Compound, System, Method, Remark, Result
wurtzite ZnO with Mn on 33.3% of the cation sites, "stress-free, one quasi-random Zn32Mn16O48 cell", r²SCAN+rVV10, an electronic state is unsure, mean net Bader charge of Zn 1.28 e; mean net Bader charge of Mn 1.43 e; mean net Bader charge of O -1.33 e
layered hexagonal (held flat) ZnO with Cd on 25% of the cation sites, "clamped to the wurtzite phase's (0001) plane at +3% biaxial strain, one quasi-random Zn36Cd12O48 cell", r²SCAN+rVV10, -, mean net Bader charge of Zn 1.30 e; mean net Bader charge of Cd 1.23 e; mean net Bader charge of O -1.28 e
Zn0.67Mg0.33O in the NaCl (B1) structure containing 16.7% calcium on the metal sites, "fully relaxed, single Zn24Mg16Ca8O48 SQS", r²SCAN+rVV10, -, mean net Bader charge of Zn 1.30 e; mean net Bader charge of Mg 1.75 e; mean net Bader charge of Ca 1.50 e; mean net Bader charge of O -1.49 e
"beryllium-doped ZnO, hexagonal BN-like polymorph with planarity enforced, 8.33% cation-site doping", "on a wurtzite-phase (0001) template at -3% epitaxial strain, single quasirandom Zn44Be4O48 supercell", r²SCAN+rVV10, -, mean net Bader charge of Zn 1.28 e; mean net Bader charge of Be 1.75 e; mean net Bader charge of O -1.32 e